Calculated properties

Within PBEsol, Ir4PtCu (Amm2) is found to have a volume of 13.9 Å^3/atom.
Within r2SCAN, a cobalt-on-nickel substitution in tetragonal Ni2PdS4 (I41/amd, #141) (1 out of 8) is found to have a DOS within ~0.4 eV of EF of 0.468 states/eV per atom.
S substituting for O (site 4 of 4) in BaH2O7Br2 (C2/c) (1 in 14) was studied in r2SCAN, where its substitutional energy equals 2.06 eV.
monoclinic Zn2CaRb2SeS3 (Cm, #8) was studied in HSE06, where its electron band mass equals 0.28 m₀.
Within PET-OMat-S (machine-learned potential), a neutral indium-on-aluminum antisite (site 3 of 3) in trigonal Al3In3PSb5 (P3m1, #156) (36-site supercell, all Δμ = 0 relative to the elemental phases) is found to have an E_f of 0.08 eV.
Within PET-OMat-S (machine-learned potential), the (001) surface plane of orthorhombic NiInO3 (Pnma, #62) (7.6 Å thick) is found to have an E_surf of 1.16 J/m2.
Within HSE12, a two-dimensional (2D) nanosheet of monoclinic HgCdTe2 (P21/c, #14) (3 monolayers) is found to have a computed energy gap of 1.67 eV.
The (100) surface of Mg2AuGaSe4 (I-42m) (14.8 Å film) was studied in r2SCAN, where its E_surf equals 0.56 J/m2.
Within r2SCAN+SOC, a neutral fluorine interstitial defect in trigonal Al3Ga3N5As (P3m1, #156) (periodic cell with 48 atoms) is found to have a DOS within ~0.4 eV of EF of 0.061 states/eV per atom.
Within r2SCAN, the (001) surface of GeSi4 (I41/amd) (20.5 Å film, hydrogen-capped) is found to have an E_vac − E_VBM of 4.87 eV.
Within HSE06, an arsenic-on-nitrogen substitution in cubic Sn2La6NO (Fm-3m, #225) (1 out of 4) is found to have a DOS within ~0.4 eV of EF of 0.629 states/eV per atom.
Within r2SCAN, the (11-20) surface plane of trigonal Ga2In2N3As (P3m1, #156) (5.3 Å thick) is found to have an E_surf of 0.95 J/m2.
Within vdW-DF-C09, monoclinic RuMoGe4 (P21/m, #11) is found to have a DOS within ~0.4 eV of EF of 0.428 states/eV per atom.
Within mBEEF, a neutral Sn interstitial in K2TaSnO6 (Fm-3m) (30-atom cell) is found to have a DOS within ~0.4 eV of EF of 0.088 states/eV per atom.
When bulk B2O3 (α, hexagonal, P3121) is measured, the band gap is 9.0 eV. Within GAM, the (010) surface plane of boron oxide-II (9.2 Å thick) is found to have a computed energy gap of 6.82 eV.
A slab model of the (101) surface of PtRu2Sc3 (thickness ≈ 12 Å, indexed as {310} in the underlying cubic cell, Co substituted for the outermost Ru) was studied in r2SCAN, where its DOS within ~0.2 eV of EF equals 0.442 states/eV per atom, its spin polarization near EF equals -5.13 % and its maximum local spin moment equals 1.785 μB.
Within r2SCAN, the (100) surface plane of orthorhombic Ga2PdHf (Pnma, #62) (13.0 Å thick) is found to have an E_surf of 1.86 J/m2.
Within LAK, a neutral Zn-on-Zr antisite in HfZrZn4 (F-43m) (24-atom cell) is found to have a DOS within ~0.4 eV of EF of 0.681 states/eV per atom.
Within r2SCAN, the (11-20) surface plane of rhombohedral Cd3Mg2S3Se2 (R3m, #160) (4.1 Å thick) is found to have an E_vac − E_VBM of 6.30 eV.
Within HSE06, a neutral lead-on-selenium antisite in tetragonal Pb7S5Se2 (I4/mmm, #139) (periodic cell with 28 atoms) is found to have a computed HOMO-LUMO gap of 0.000 eV.
A silver-on-magnesium substitution in tetragonal NiSc2Mg (P4/mmm, #123) (1 out of 8) was studied in GAM (remark: doubtful: it includes the strain energy of another functional's geometry), where its substitutional energy equals -0.21 eV.
Within r2SCAN, a neutral Rh-on-Mg antisite in Mg3Rh3In (R-3m) (28-atom cell, from the pure elements) is found to have an E_f of 1.95 eV.
Within MACE-MPA-0 (machine-learned potential), InNiBi (F-43m) (remark: without LO-TO splitting) is found to have a highest optical phonon frequency at Γ of 129 cm-1.
The (001) surface plane of monoclinic Zr4N5 (C2/m, #12) (6.8 Å thick) was studied in r2SCAN+rVV10, where its DOS within ~0.2 eV of EF equals 0.244 states/eV per atom.